DFT results

Formula  Space group  Method  Result
CaLa2Pd4Ge3  P-4m2  DFT-r2SCAN  number of 5d electrons per lanthanum atom in filled states 2.0; occupied La 5d band centre relative to E$_F$ -2.35 eV; number of 4f electrons per lanthanum atom in filled states 0.2; occupied La 4f band centre relative to E$_F$ -1.99 eV; number of 4d electrons per palladium atom in filled states 9.3; occupied Pd 4d band centre relative to E$_F$ -3.45 eV
YMgRh$_4$Ga$_2$  #123  DFT-r2SCAN  number of 4p electrons per gallium atom in filled states 2.2; occupied Ga 4p band centre relative to E$_F$ -3.37 eV
CsHgScBr$_6$  #149  DFT-HSE06  theoretical minimum direct energy gap 3.27 eV; theoretical E$_g$ (with SOC) 3.18 eV; theoretical minimum direct band gap with spin-orbit coupling 3.18 eV
Fe$_3$CoNi$_6$  #11  DFT-r2SCAN  mean Fe Bader volume 10.4 Å^3; mean Co Bader volume 10.7 Å^3; mean Ni Bader volume 11.2 Å^3
MgNi4As2  P42/mnm  DFT-r2SCAN  number of 3d electrons per nickel atom in filled states 8.9; occupied Ni 3d band centre relative to E$_F$ -2.09 eV; number of 4s electrons per arsenic atom in filled states 1.7; occupied As 4s band centre relative to E$_F$ -12.62 eV; number of 4p electrons per arsenic atom in filled states 4.1; occupied As 4p band centre relative to E$_F$ -5.10 eV
Li$_3$Cd$_2$IrO$_6$  #12  DFT-HSE06  theoretical minimum direct energy gap 0.77 eV
BaV$_2$P$_2$  #139  DFT-r2SCAN  plasma frequency 1.00 eV; r.m.s. Fermi speed 2.84 ×10⁵ m/s; λ × ρ$_0$ 141 ×10⁻¹⁶ Ω m²; lowest free-carrier plasma energy 0.95 eV; ω$_p$,max 1.10 eV; resistivity–mean free path product along the best axis 118 ×10⁻¹⁶ Ω m²
CaNbGe$_3$  #194  DFT-r2SCAN  number of 4d electrons per niobium atom in filled states 4.4; occupied Nb 4d band centre relative to E$_F$ -2.51 eV; number of 4s electrons per germanium atom in filled states 1.4; occupied Ge 4s band centre relative to E$_F$ -8.81 eV; number of 4p electrons per germanium atom in filled states 3.0; occupied Ge 4p band centre relative to E$_F$ -3.01 eV